Within optB86b-vdW on r²SCAN geometries, vacancy-mediated vanadium diffusion in hafnium nitride (HfN) (Fm-3m) (substituting for Hf, as a complex with a vacant Hf site) (remark: the same calculation in r2SCAN missed its lab check) is found to have a Q at fixed vacancy concentration of 3.65 eV. Manganese substituting for gallium (MnGa) in monoclinic gallium oxide (charge -1, spin 5/2, on the Ga site with 6 O at a mean 2.00 Å, about Cs symmetry, nucleus: O with 2 Ga at 1.80 Å and 1 Mn at 2.06 Å, 2.06 Å from the atom with the most spin) was studied in r²SCAN on HSE06 geometries (remark: in a test radical the isotropic part was over 25% off the all-electron value), where its Fermi contact hyperfine coupling a_iso of ¹⁷O equals -13.2 MHz and its ¹⁷O anisotropic hfi parameter (A∥ − a)/2 equals -0.81 MHz.